Formula & Symmetry & System & measured & Functional & Remark & Result \\
\hline
HfZrCTe & P-3m1 & - & - & hybrid DFT (HSE06) & - & average DOS within approximately ±0.4 eV of the Fermi level 0.214 states/eV per atom \\
orthorhombic Ag₃Pt₅Rh & Fmm2, orthorhombic & - & - & DFT (r2SCAN) & - & average nearest-neighbor distance around Ag (CN = 12) 2.821 Å \\
(0 1 0)-oriented monoclinic Cd₂O₆WZn surface & P2₁/c, monoclinic & 11.0-Å-thick slab & - & DFT (r2SCAN) & - & E_vac − E_CBM 4.2 eV \\
(112̄0)-oriented rhombohedral B₃V surface & R3̄m, rhombohedral & 5.8-Å-thick slab & - & r2SCAN+D3(BJ) & - & work function φ 4.9 eV \\
(1 0 0)-oriented orthorhombic Ir₂Si surface & Pnma, orthorhombic & 13.1-Å-thick slab & - & HSEsol & - & average DOS within approximately ±0.2 eV of the Fermi level 0.375 states/eV per atom \\
Mo4P3As5 & Cm & - & - & r2SCAN+rVV10 & - & average DOS within approximately ±0.4 eV of the Fermi level 0.310 states/eV per atom \\
Co5InAl4 & P4/mmm & (101) surface, 5.6 Å film & - & DFT-PBEsol & - & average DOS within approximately ±0.2 eV of the Fermi level 0.926 states/eV per atom; electron spin polarization in an energy window around EF -42.41 %; largest local magnetic moment (spin contribution) 1.458 μB \\
triclinic Pb₄Sn₃Te₇ & P1̄, triclinic & neutral Te vacancy (VTe) (next to 2 Pb and 4 Sn), cell size N_atoms = 28 & - & TPSSh & doubtful & calculated largest gap near EF 0.280 eV; calculated electronic gap between occupied and empty levels 0.280 eV \\
tetragonal RuS & P4/nmm, tetragonal & atomically thin sheet, 1-layer slab & - & r2SCAN+D3(BJ) & - & work function φ 4.8 eV \\
(1 0 0)-oriented tetragonal TeZn surface & P4₂/mnm, tetragonal & 11.1-Å-thick slab & TeZn (F-43m): electron affinity = 3.5 eV (300 K) & DFT-PBEsol & - & E_vac − E_CBM 3.6 eV \\
monoclinic IrSiTe & P2₁/c, monoclinic & - & - & TASK & - & CBM effective mass 1.20 m_e \\
Cs2AgPbBr3Cl3 & Fmm2 & - & - & rev-vdW-DF2 & - & average DOS within approximately ±0.4 eV of the Fermi level 0.168 states/eV per atom \\